Computed values

With r2SCAN ΔSCF, we obtain for an O atom (bonded to 4 Al at 1.82 to 2.16 Å; 2.8 Å into the amorphous Al2O3 from the electrode's outer plane) in a stack of amorphous Al2O3 between Pt(111) electrodes (remark: atoms' shifts narrowly missed their lab check; one small model of the interface; the shift's zero is unsure by a few tenths of an eV) a core-level O 1s binding-energy shift (relative to the mean line 3 to 5.5 Å from the metal in the amorphous Al2O3) of -0.19 eV. With LAK on r2SCAN geometries, we obtain for a Zn atom (bonded to 5 O; 3.74 Å from the defect) at an O vacancy (charge 0; the missing O was bonded to 2 Ga and 2 Zn; nearest metals Zn at 1.5 Å, Ga at 1.5 Å, Zn at 2.3 Å, Ga at 2.3 Å and Ga at 3.5 Å) in amorphous phase of In-Ga-Zn-O with 1:3:2 cation stoichiometry (remark: such values missed their lab check; a learned potential made the glass) a quadrupole coupling C_Q of ⁶⁷Zn of 7.1 MHz. With r2SCAN on r2SCAN+rVV10 geometries, we obtain for a surface O atom (bonded to Zr, and to Zr of the adsorbate; accepting an H bond from O; 0.4 Å above the adsorbate-free surface's top heavy atom) beside the adsorbed product of the step O-Zr(NMe2)3* → O-Zr(NMe2)(NMeCH2)* + HNMe2 (earlier: Zr(NMe2)4 binds at O-H and loses NMe2 as HNMe2) on hydroxylated (-111) surface of monoclinic ZrO2 with 4.5 bridging OH groups per nm² (coverage 0.75 × 10¹⁴ cm⁻²) (remark: the product may have lower forms) a Bader charge of O (ground state) of -1.25 e and a Bader charge of O (with the core hole, counting its charge) of -0.76 e. Calculations on a C vacancy near the interface of nitrided SiO2 on the polar faces of 4H-SiC (6.4 Å into the 4H-SiC from interface 1, the Si face, (0001), of 4H-SiC against nitrided SiO2, at a site bonded to 4 Si) with HSE06 (remark: one site in one model) yield a net spin moment (charge state -2) of 0.00 μB and a shortest distance across the vacancy, Si-Si (charge state -2) of 2.43 Å. With r²SCAN, we obtain for the B_C–Be_Si complex in 4H-SiC (space group P6_3mc) (ground-state configuration in each charge state) (remark: the pair may not be bound; one charge would lose its carrier to a band; not checked against measurements) a transition level above valence band (-2/-3) of 2.69 eV, a pressure coefficient of the transition level's height above the valence band (-2/-3) of 4 meV/GPa and a pressure coefficient of the transition level's depth below the conduction band (-2/-3) of -2 meV/GPa. Calculations on the Fe_Ga–O_N complex in GaN (charge +1, spin 5/2, about Cs symmetry, nucleus: Ga with 4 N at 1.94 to 1.95 Å, 3.2 Å from the atom with the most spin) with r2SCAN on HSE06 geometries (remark: the isotropic part lacks core polarization; in a test radical the isotropic part was over 25% off the all-electron value) yield an isotropic ⁶⁹Ga hyperfine coupling a of 6.73 MHz and an axial ⁶⁹Ga hyperfine coupling b (A∥ = a + 2b) of 1.44 MHz. Calculations on an O vacancy with one H inside, in amorphous InSnO (cation ratio In:Sn = 5:1) (site-averaged, EF at the CBM, relative to ½O2 and ½H2) with HSE06 (relaxed in HSE06) (remark: a learned potential made the glass; not checked against measurements; some of its traps are shallow in r2SCAN, and may ionise in a larger cell; at some sites another trap is over 1 eV lower) yield a formation energy (charge -1) of 5.02 eV. With PBEsol, we obtain for substitutional Y on the Ta site at the 1/2⟨111⟩ edge dislocation in Ta (space group Im-3m) (dislocation with b = 1/2⟨111⟩ lying along ⟨112⟩ in the (110) slip plane, defect–image distance 8.0 Å along the line) a distance from Y to its nearest atom (in the bulk) of 2.94 Å and a Löwdin charge of Y (in the bulk) of -0.34 e. Calculations on dissolved Os in TiSi2 (space group Fddd) (rich limits set by the pure elements or spontaneous vacancies, ignoring other compounds) with r²SCAN (remark: this method missed its lab check) yield an equilibrium activation energy of diffusion by Ti vacancies, from its most stable site (Ti-rich) of 8.29 eV and an equilibrium activation energy of diffusion by Ti vacancies, from its most stable site (Si-rich) of 6.66 eV. Calculations on the etch step CCl4(g) → CCl3 (near the surface, with no covalent bond to it) + Cl (on 1 Ga) (CCl4 breaking its C-Cl bond) on clean (110) surface of GaP (surface unit cell of 1.25 nm²) with transition-state theory on rev-vdW-DF2//r2SCAN+rVV10 (remark: not checked against measurements) yield a log10 of the rate of crossing the barrier in s⁻¹ (from the gas at 1 Torr, per free site, 25 °C) of 0.9, a log10 of the rate of crossing the barrier in s⁻¹ (from the gas at 1 Torr, per free site, 250 °C) of 1.5, a log10 of the rate of crossing the barrier in s⁻¹ (from the gas at 1 Torr, per free site, 600 °C) of 2.0, a log10 of the rate constant of crossing the barrier in s⁻¹ (from the adsorbed state, 25 °C) of 5.5, a log10 of the rate constant of crossing the barrier in s⁻¹ (from the adsorbed state, 250 °C) of 8.7 and a log10 of the rate constant of crossing the barrier in s⁻¹ (from the adsorbed state, 600 °C) of 10.4. Calculations on Ti-doped monoclinic Hf0.5Zr0.5O2 (P21/c) with 12.5% of cation sites substituted (epitaxially strained to the (111) plane of the polar phase at +2% biaxial strain, in its own lowest-energy orientation, single Hf14Zr14Ti4O64 SQS) with HSE06 on r2SCAN+rVV10 geometries (remark: not checked against measurements) yield a highest filled level relative to the polar Pca21 film's (aligned at the anions) of -0.07 eV and a lowest empty level relative to the polar Pca21 film's (aligned at the anions) of 0.05 eV. Calculations on the Hf_Si–Na_i complex in α-quartz SiO2 (charge +1, atom: Hf with 4 O at 1.92 to 1.96 Å, part of the defect) with r2SCAN ΔSCF (remark: such values missed their lab check, which had only other elements; the frozen core may make Hf's shifts 10 to 20% too large) yield a core-level Hf 4f binding-energy shift (relative to Hf on Si's site at charge 0) of 0.90 eV, an initial-state part of the Hf 4f shift (relative to Hf on Si's site at charge 0) of 0.91 eV and a final-state (screening) part of the Hf 4f shift (relative to Hf on Si's site at charge 0) of -0.01 eV. With RPBE//rev-vdW-DF2, we obtain for Zr(CH3NCH2)(N(CH3)2)2Cp adsorbed on Al-terminated D023-ZrAl3(110) (remark: the same calculation in rev-vdW-DF2 missed its lab check) a formation energy (against Zr(s), CH4(g), NH3(g) and H2(g)) of 11.81 eV. Calculations on SiH3Cl adsorbed on the Si-terminated NbSi2(10-12) surface pre-covered by 9.1 Cl nm⁻² (1.53 nm² surface supercell) with rev-vdW-DF2 (remark: this method missed its lab check on clean surfaces; the surface itself rearranges; the layer rearranges into a lower form than its reference; an adsorbed state may be short-lived; the layer has a lower arrangement that the search missed; the search may have missed a lower arrangement of the layer; may include a further rebuilding of the surface) yield an adsorption energy (negative if bound) of -0.29 eV. Calculations on Ta_i in AlN (defect charge of +5) with HSE06 (partly with r2SCAN force constants) + T-matrix (remark: not checked against measurements; the defect's scattering is probably a little low; a charged defect's resonance can depend on the cell's size) yield a lowest resonant phonon-scattering frequency (sharp or broad, from the scattering phase shifts) of 2.7 THz. With PBEsol, we obtain for polar orthorhombic (Pca21) ZrO2 with Si on 3.12% of the cation sites and Ti on 3.12% of the cation sites (stress-free, one quasi-random Zr30SiTiO64 cell, uniform polarization reversal through the tetragonal structure) (remark: not checked against measurements; the polar phase is strongly distorted) a switching barrier of 19.2 meV per formula unit, an energy of the reversed state relative to the start, with the dopants left in place of 4.0 meV per formula unit and a spontaneous polarization (half the charge switched along c) of 42.8 μC/cm². With optB88-vdW//rev-vdW-DF2, we obtain for a SiCl3CH3 surface species on tetragonal MoSi2(110) with Mo and Si in the outermost layer (remark: the same calculation in rev-vdW-DF2 missed its lab check on binding energies) a harmonic free energy of adsorption at 10 Pa (200 °C) of -0.46 eV, a harmonic free energy of adsorption at 10 Pa (300 °C) of -0.20 eV and a harmonic free energy of adsorption at 10 Pa (400 °C) of 0.05 eV. Calculations on a Ga atom (bonded to 4 O; 3.74 Å from the defect) at an O vacancy (charge +2; the missing O was bonded to 3 Ga; nearest metals Ga at 1.6 Å, Ga at 2.3 Å, Ga at 3.0 Å, Ga at 3.2 Å and Ga at 3.3 Å) in amorphous In-Ga-Zn oxide (In:Ga:Zn = 1:4:1) with r²SCAN (remark: such values missed their lab check; a learned potential made the glass; includes a lasting rearrangement of the glass) yield a quadrupole coupling C_Q of ⁷¹Ga of 20.4 MHz and a field-gradient asymmetry η of 0.65. With r²SCAN, we obtain for an ordered alloy with Al substituting for 1 of 8 In atoms in InP (space group F-43m) (In7AlP8 (F-43m), uncharged cell, stretched in the [111] direction with all other strains free to relax) a transverse strain (perpendicular to the load and to [1-10], at 15% tensile strain) of -2.0 %, a transverse strain (perpendicular to the load and to [1-10], at 16.3% tensile strain) of -2.0 %, a transverse strain (perpendicular to the load and to [1-10], at 17.5% tensile strain) of -2.0 %, a transverse strain (perpendicular to the load and to [1-10], at 18.8% tensile strain) of -1.9 % and a transverse strain (perpendicular to the load and to [1-10], at 20% tensile strain) of -1.8 %. With transition-state theory on ωB97M-V//r2SCAN+rVV10 with a CCSD(T) cluster correction, we obtain for the etch step (*N)2(*NH)SiF + HF(g) + HF(g) → (*N)2SiF2···*NH2 + HF(g) (HF adding across the Si-N back bond (to *NH), with a second HF as the proton's relay) on β-Si3N4(0001) surface with 6.0 NH2 and 6.0 NH groups per nm² (surface unit cell of 1.50 nm²) (remark: r2SCAN+rVV10 missed its lab check on barriers; a higher saddle may lie on the way; the products lie above the transition state) a log10 of the rate constant of crossing the barrier in s⁻¹ (from the adsorbed state, 25 °C) of -7.4, a log10 of the rate constant of crossing the barrier in s⁻¹ (from the adsorbed state, 250 °C) of 1.0 and a log10 of the rate constant of crossing the barrier in s⁻¹ (from the adsorbed state, 600 °C) of 5.4. Calculations on the aqueous cleavage of the Ge-H bond of GeH2(GeH3)-H (a cluster model of germanium) by OH⁻ with N(CH3)4⁺ (3 further explicit waters, etchant at 1 mol/L, its parts already together, direct path with no adduct) with r2SCAN-D4/SMD//B3LYP-D4 (remark: this method missed its lab check; no saddle was found, so a constrained structure stands in for it) yield a Gibbs energy of the first transition state relative to the separated reactants (Ge-O forms and Ge-H breaks, 25 °C) of 117.2 kJ/mol. Calculations on the single-electron reduction of the [WOF5(OH)]²⁻ anion to [WOF5(OH)]³⁻ in water with PBE0-D3(BJ)/SMD//B3LYP-D4 with no outer waters and a literature proton hydration energy (remark: the same calculation in ωB97M-V/SMD missed its lab check; the method's mean absolute error on like measurements is 0.38 V) yield a standard reduction potential vs SHE of -2.08 V. Calculations on the reaction Si-CH3 + CH3OH → Si-OCH3 + CH4 of one molecule with one Si-CH3 bond in porous carbon-doped oxide (SiCOH) with a methyl-to-silicon ratio of 2:3 (Si27C18O45H54 supercell) (a single 1.84 Å bond, picked for its low TS energy, between the attacked Si (bound to 3 O, 1 C) and the leaving C (bound to 3 H, 1 Si, angles to the bond 111°, 111°, 112°)) with transition-state theory on r2SCAN+rVV10 (remark: not checked against measurements; the glass is a bond-switching model; no tunnelling or back reaction) yield a log10 of the prefactor in s⁻¹ (including the zero-point term, 900 °C) of 11.8. Calculations on the F_O–Mg_Al complex in corundum (Al2O3) (charge -1, spin 1/2, about C1 symmetry, nucleus: Al with 5 O at 1.83 to 2.00 Å, 2.69 Å from the atom with the most spin) with PBEsol on HSE06 geometries (remark: this charge is never the stable one; the isotropic part lacks core polarization) yield an isotropic ²⁷Al hyperfine coupling a of 214 MHz and an axial ²⁷Al hyperfine coupling b (A∥ = a + 2b) of 8.68 MHz.